First-principles data

r²SCAN+rVV10 run on SiO2(101) (α-cristobalite, 4.9 single silanols/nm²), band of the antisymmetric deformation of CH3 bonded to C (2 modes per cell) at the reacting site after the step O-MoCl4* + BEt3 → O-MoEtCl3* + BEt2Cl (earlier: MoCl5 binds at O-H and loses Cl as HCl), 1.6 nm² cell (remark: not checked against measurements; the product may have lower forms) finished: infrared intensity (per cell, field normal to the surface) = 0.0 km/mol